Calculated properties

rev-vdW-DF2 gives cleavage of SiH2I2* into SiHI2* and H* on CoSi(100) with Co/Si termination and 1.9 preadsorbed Cp per nm² (1.56 nm² surface supercell) (remark: this method missed its lab check on clean surfaces' barriers; it may split as it lands) an Ea from the adsorbed reactant of 0.40 eV.

transition-state theory on HSE06-D3(BJ)//r²SCAN+rVV10 predicts that the reaction O-H* + (O)2Zr(C5H5)(NMe2)* → (O)3Zr(C5H5)* + HNMe2 (later ligand exchange; following O-H* + ZrCp(NMe2)3 → O-Zr(C5H5)(NMe2)2* + HNMe2 and then O-H* + O-Zr(C5H5)(NMe2)2* → (O)2Zr(C5H5)(NMe2)* + HNMe2; the grafted Zr is bonded to three O of the surface) on hydroxylated HfO2(001) of the monoclinic phase, with 7.6 bridging OH groups per nm² (1.06 nm² surface cell) (remark: r2SCAN+rVV10 missed its lab check on barriers; a higher saddle may lie on the way; the products lie above the transition state) has a log_10 of the elementary rate constant k in s⁻¹ for passage over the barrier at T = 100 °C of 2.2, a log_10 of the elementary rate constant k in s⁻¹ for passage over the barrier at T = 200 °C of 4.6, a log_10 of the elementary rate constant k in s⁻¹ for passage over the barrier at T = 300 °C of 6.2 and a log_10 of the elementary rate constant k in s⁻¹ for passage over the barrier at T = 400 °C of 7.3.

r²SCAN+rVV10 gives a C atom (in a molecule with no bond to the surface; bonded to 3 C and Ru; one of 2 alike) of intact adsorbed tricarbonyl(2,3-dimethylbutadiene)ruthenium on hydroxylated α-Al2O3(0001) surface with 15.3 bridging OH groups per nm² (surface coverage 0.73 nm⁻²) a C-C bond length (min) of 1.43 angstrom, an upper end of the C–C bond-length range of 1.50 angstrom, a C–Ru bond length of 2.22 angstrom and a height relative to the topmost heavy atom of the surface before adsorption of 3.1 angstrom.

harmonic transition-state theory on r²SCAN+rVV10//rev-vdW-DF2 predicts that RuH(PF3)2* dissociation to Ru(PF3)2* + H* on the RuAl(110) surface exposing both Al and Ru (remark: the same calculation in rev-vdW-DF2 missed its lab check on barriers; the saddle has no imaginary mode on a rigid slab; the slab's lower magnetic state isn't used) has a log10 of the rate constant of the forward reaction in s⁻¹ at 200 °C of 12.6, a log10 of the rate constant of the forward reaction in s⁻¹ at 300 °C of 12.6 and a log10 of the rate constant of the forward reaction in s⁻¹ at 400 °C of 12.6.